[DFT (r2SCAN)] gold (Au) (Fm3̄m, cubic), Co replacing Au at the coherent twin interface with (111) twin plane (remark: this method missed its lab check; an electronic state is unsure): change in fault energy per 1% of sites, estimated for a dilute random solid solution = 1.2 mJ/m²
[r2SCAN (VASP)] Ru (Fm-3m), Ag on Ru's site at the intrinsic stacking fault on (111) (remark: this method missed its lab check; the reference site may not be converged): change in fault energy per 1% of sites, estimated for a dilute random solid solution = 27.6 mJ/m²
[DFT (r2SCAN)] rhodium (Rh) (Fm3̄m, cubic), Sn replacing Rh at the coherent twin interface with (111) twin plane (remark: this method missed its lab check): change in fault energy per 1% of sites, estimated for a dilute random solid solution = -3.7 mJ/m²
[DFT (r2SCAN)] zirconium (Zr) (P6₃/mmc, hexagonal), Ni substituting for Zr at the I2 intrinsic stacking fault on (0001) (remark: this method missed its lab check; a lower structure may be missing): change in fault energy per 1% of sites, estimated for a dilute random solid solution = -11.9 mJ/m²